* La₂VZnN (#123): r²SCAN nearest-neighbour V–N distance 1.93 Å, nearest-neighbour La–N distance 2.65 Å, nearest-neighbour La–Zn distance 3.28 Å
* TbRu2Si2 (I4/mmm): r²SCAN nearest-neighbour Ru–Si distance 2.36 Å, nearest-neighbour Tb–Ru distance 3.17 Å
* La6FeGe2 (P-62m): r²SCAN nearest-neighbour La–Fe distance 2.96 Å, nearest-neighbour La–Ge distance 3.19 Å
* Rb8I3BrCl4 (R-3m): r2SCAN+rVV10 nearest-neighbour Rb–Cl distance 3.30 Å, nearest-neighbour Rb–Br distance 3.50 Å, nearest-neighbour Rb–I distance 3.57 Å